Calculated properties

AcAg2O4 (space group C2/c, No. 15); r2SCAN; mean Bader charge (Ag) 1.02 e; mean Bader charge (Ac) 2.33 e; mean Bader charge (O) -1.09 e
NaTl2Sc3F12 (space group R-3m); r2SCAN; mean Bader charge (Na) 0.92 e; mean Bader charge (Tl) 0.90 e; mean Bader charge (Sc) 2.25 e; mean Bader charge (F) -0.79 e
Co10GaB3 (space group Fm-3m, No. 225); r2SCAN; mean Bader charge (Co) 0.10 e; mean Bader charge (Ga) 0.45 e; mean Bader charge (B) -0.50 e
LaTa2O5N (space group P1, No. 1); r2SCAN; mean Bader charge (La) 2.20 e; mean Bader charge (Ta) 2.92 e; mean Bader charge (O) -1.30 e; mean Bader charge (N) -1.53 e
LaMn4S8 (space group R-3m, No. 166); r2SCAN; mean Bader charge (La) 1.97 e; mean Bader charge (Mn) 1.34 e; mean Bader charge (S) -0.92 e
BaMg5Au3 (space group Cmcm, No. 63); r2SCAN; mean Bader charge (Ba) 1.32 e; mean Bader charge (Mg) 1.44 e; mean Bader charge (Au) -2.85 e
C7H7I2N (space group Pbcn, No. 60); r2SCAN+rVV10; mean Bader charge (C) 0.11 e; mean Bader charge (H) 0.04 e; mean Bader charge (N) -1.32 e; mean Bader charge (I) 0.12 e
LaYAsSe (space group R3m, No. 160); r2SCAN+rVV10; mean Bader charge (La) 1.58 e; mean Bader charge (Y) 1.79 e; mean Bader charge (As) -1.87 e; mean Bader charge (Se) -1.49 e
SrTl (space group Pm-3m); r2SCAN; mean Bader charge (Sr) 1.30 e; mean Bader charge (Tl) -1.30 e
Sr5Zn4 (space group C2/m); r2SCAN; mean Bader charge (Sr) 1.17 e; mean Bader charge (Zn) -1.47 e
Rb3Hg2F7 (space group I4/mmm); r2SCAN; mean Bader charge (Rb) 0.91 e; mean Bader charge (Hg) 1.30 e; mean Bader charge (F) -0.76 e
Sr2Sc2(B2O5)(BO3)2 (space group P-1, No. 2); r2SCAN; mean Bader charge (Sr) 1.67 e; mean Bader charge (Sc) 2.18 e; mean Bader charge (B) 2.42 e; mean Bader charge (O) -1.58 e
La3RhSi2 (space group Pnma, No. 62); r2SCAN; mean Bader charge (La) 1.34 e; mean Bader charge (Rh) -1.20 e; mean Bader charge (Si) -1.41 e
Cu2ZnNiTe4 (space group I-42m); r2SCAN+rVV10; mean Bader charge (Cu) 0.20 e; mean Bader charge (Zn) 0.52 e; mean Bader charge (Ni) 0.17 e; mean Bader charge (Te) -0.27 e
KBaTaO4 (space group I4mm, No. 107); r2SCAN; mean Bader charge (K) 0.83 e; mean Bader charge (Ba) 1.57 e; mean Bader charge (Ta) 2.99 e; mean Bader charge (O) -1.35 e
Na5WO4N (space group Cmc2_1, No. 36); r2SCAN; mean Bader charge (Na) 0.86 e; mean Bader charge (W) 2.75 e; mean Bader charge (O) -1.38 e; mean Bader charge (N) -1.52 e
Sc4Zr2In3N3 (space group C2/c, No. 15); r2SCAN; mean Bader charge (Sc) 1.57 e; mean Bader charge (Zr) 1.50 e; mean Bader charge (In) -1.08 e; mean Bader charge (N) -2.02 e
V4Pt5Au (space group P4/mmm, No. 123); r2SCAN; mean Bader charge (V) 1.16 e; mean Bader charge (Pt) -0.92 e; mean Bader charge (Au) -0.06 e
Ca8Mg2Sn (space group Immm, No. 71); r2SCAN; mean Bader charge (Ca) 1.10 e; mean Bader charge (Mg) -2.94 e; mean Bader charge (Sn) -2.94 e
Ni15RhAl4 (space group P4/mmm); r2SCAN; mean Bader charge (Ni) -0.52 e; mean Bader charge (Rh) -0.29 e; mean Bader charge (Al) 2.04 e
MgIn3Sn3 (space group R-3, No. 148); r2SCAN; mean Bader charge (Mg) 1.42 e; mean Bader charge (In) -0.12 e; mean Bader charge (Sn) -0.35 e
LaMg3Ag4 (space group R-3m, No. 166); r2SCAN; mean Bader charge (La) 1.51 e; mean Bader charge (Mg) 1.48 e; mean Bader charge (Ag) -1.48 e
Ni3AgSb8 (space group R-3, No. 148); r2SCAN; mean Bader charge (Ni) -0.26 e; mean Bader charge (Ag) -0.25 e; mean Bader charge (Sb) 0.13 e
C5H10N7NaO2 (space group P-1, No. 2); r2SCAN+rVV10; mean Bader charge (Na) 0.89 e; mean Bader charge (C) 0.71 e; mean Bader charge (O) -1.30 e; mean Bader charge (N) -0.70 e; mean Bader charge (H) 0.30 e